First-principles data

compound & symmetry & system & theory & remark & result \\
\hline
ordered K$_{0.5}$Li$_{0.5}$NbSe$_{3}$ & R3 & - & DFT (PBEsol) & doubtful & hole eff. mass (directional harmonic avg.) 0.440 m0 \\
Hf2ReS3Se3 & Cm & - & HSE06 hybrid DFT & doubtful: it includes the strain energy of another functional's geometry & formation energy -1.07 eV atom⁻¹ \\
TiFe$_{2}$Ga$_{5}$ & I4/mmm & - & DFT (PBEsol) & - & DOS near E$_{F}$ (about ±0.2 eV) 0.891 states/eV per atom; spin polarisation near the Fermi level -59.91 %; maximum spin magnetic moment on a single atom 1.556 Bohr magnetons \\
rock-salt LaN & Fm-3m & - & DFT-LDA & - & G$_{H}$ 70.80 GPa; VRH-averaged elastic modulus E 181.0 GPa; elastic stiffness coefficient c$_{11}$ 232.9 GPa; elastic stiffness coefficient c$_{12}$ 87.90 GPa; elastic stiffness coefficient c$_{44}$ 69.68 GPa; ν (Hill average) 0.279 \\
C$_{8}$H$_{20}$Cu$_{2}$I$_{2}$N$_{4}$S$_{4}$ & P$\bar{1}$ & +0.75% isotropic strain within the (010) plane & rVV10 & doubtful: the cell isn't fully relaxed & E(ε) − E(0) 0.149 meV/atom; average in-plane stress (tensile positive) 0.116 GPa \\
Mg8SeTe7 & Fmm2 & +1.5% biaxial strain in the (100) plane & r²SCAN+D3(BJ) & - & CBM effective mass 0.21 m0 \\
Ni$_{4}$CoCu$_{3}$O$_{8}$ & R$\bar{3}$m & - & CHGNet 0.3.0 (machine-learned potential) & - & G$_{H}$ 20.82 GPa; VRH-averaged elastic modulus E 59.83 GPa; elastic stiffness coefficient c$_{11}$ 153.7 GPa; elastic stiffness coefficient c$_{12}$ 116.2 GPa; elastic stiffness coefficient c$_{13}$ 176.0 GPa; elastic stiffness coefficient c$_{33}$ 443.8 GPa \\
CsTcBr$_{6}$ & R$\bar{3}$m & - & DFT-LDA & - & mean atomic volume 30.8 Å^3/atom \\